GGA-PBEsol gives Li$_{\mathrm{V}}$ in C15 V$_2$Ta [Fd$\bar{3}$m] (1 in every 16 substituted) a ΔE$_{sub}$ of 1.84 eV.

BLYP predicts that Pt$_{\mathrm{Ni}}$ in hexagonal Ni$_2$Si$_3$ (nickel silicide) [P6$_3$/mmc] (1 in every 12 substituted) (remark: doubtful: it includes the strain energy of another functional's geometry) has a ΔE$_{sub}$ of -0.34 eV.

GGA-PBEsol predicts that Sc$_{\mathrm{Ti}}$ in D019 InTi$_3$ (1 in every 18 substituted) has a ΔE$_{sub}$ of 0.14 eV.

PET-MAD-S 1.6 (machine-learned potential) predicts that Al$_{\mathrm{Sn}}$ in tetragonal Au-Sn compound Au$_8$Sn [I4/mmm] (1 in every 8 substituted) has a ΔE$_{sub}$ of -0.76 eV.

HSE predicts that Ge$_{\mathrm{Sb}}$ in trigonal Ba$_6$PtSb$_2$ (barium platinum antimonide) [P31m] (1 in every 6 substituted) has a ΔE$_{sub}$ of 1.34 eV.

HSE predicts that Pb$_{\mathrm{Sb}}$ in trigonal BaLaPd$_2$Sb$_2$ (barium lanthanum palladium antimonide) [P$\bar{3}$m1] (1 in every 8 substituted) (remark: doubtful) has a ΔE$_{sub}$ of 1.45 eV.

r²SCAN+SOC gives Ga$_{\mathrm{Si}}$ in orthorhombic ZrPdSi (zirconium palladium silicide) [Pnma] (1 in every 8 substituted) a ΔE$_{sub}$ of 0.81 eV.

r²SCAN gives Sc substituting for Ca in cubic antiperovskite Ca3GeO [Pm-3m] (1 in 24) (remark: doubtful: a reported test of magnetic order or of stability may not show what is said of it) a ΔE$_{sub}$ of 0.61 eV.

HSE gives Ga$_{\mathrm{Cd}}$ (site 5 of 6) in monoclinic Cd$_6$SSe$_2$Te$_3$ [Cm] (1 in every 18 substituted) (remark: doubtful: it includes the strain energy of another functional's geometry) a ΔE$_{sub}$ of 1.35 eV.

r²SCAN+SOC gives Ta$_{\mathrm{Y}}$ in monoclinic Mg-Y-Ag compound MgYAg$_6$ [C2/m] (1 in every 4 substituted) (remark: doubtful: it includes the strain energy of another functional's geometry) a ΔE$_{sub}$ of 2.61 eV.

rVV10 predicts that P$_{\mathrm{S}}$ (site 4 of 5) in triclinic Ga$_8$Te$_3$S$_5$ [P1] (1 in every 10 substituted) has a ΔE$_{sub}$ of 1.33 eV.

GGA-PBEsol predicts that Sb$_{\mathrm{Al}}$ in CsCl-type AlIr (1 in every 16 substituted) has a ΔE$_{sub}$ of 4.40 eV.

MACE-MPA-0 (machine-learned potential) predicts that W substituting for Mo in Ta3Mo2Rh [P4/mmm] (1 in 8) has a ΔE$_{sub}$ of 0.21 eV.

PET-OMat-S (machine-learned potential) gives Ta$_{\mathrm{Ti}}$ (site 3 of 3) in rhombohedral HfNbTi$_3$C$_5$ (hafnium niobium titanium carbide) [R3m] (1 in every 12 substituted) a ΔE$_{sub}$ of 0.09 eV.

PET-MAD-S 1.6 (machine-learned potential) predicts that Cd$_{\mathrm{Al}}$ in tetragonal YAlGe (yttrium aluminum germanide) [I4/mmm] (1 in every 10 substituted) has a ΔE$_{sub}$ of 0.37 eV.

SevenNet-l3i5 (machine-learned potential) predicts that O$_{\mathrm{B}}$ (9-fold site) in orthorhombic Ta$_3$B$_4$ (tantalum boride) [Immm] (1 in every 20 substituted) has a ΔE$_{sub}$ of 0.49 eV.